DFT results

Q: What does rev-vdW-DF2//r2SCAN+rVV10 give for the reaction Ru(tmm)(CO)3 → Ru(tmm)(CO)2* + CO (Ru(tmm)(CO)3 = tricarbonyl(trimethylenemethane)ruthenium) on H/Si(100)-(2×1) at one H per dimer atom (cell footprint 1.18 nm²) (remark: r2SCAN+rVV10 missed its lab check on barriers)?
A: The activation barrier (from the adsorbed state) is 1.65 eV and the transition-state energy (relative to the separated reactants) is 1.30 eV.

Task: estimate the r2SCAN ΔSCF on r2SCAN+rVV10 geometries result for a surface Co atom (bonded to 7 Si, and to Cl and Mo of the adsorbate; 0.4 Å below the adsorbate-free surface's top heavy atom) beside reacted MoCl5 (split into Cl3Mo (on Co and Si), Cl (on Co and Si) and Cl (on Si)) on CoSi2(111) (bare, Si-Co-Si termination) (surface coverage 0.91 nm⁻²) (remark: its lab check passed, but had no case like this; other products may be lower).
Answer: core-level Co 2p3/2 binding-energy shift (relative to the substrate's own line) -0.14 eV, initial-state part of the Co 2p3/2 shift (relative to the substrate's own line) 0.12 eV and final-state (screening) part of the Co 2p3/2 shift (relative to the substrate's own line) -0.26 eV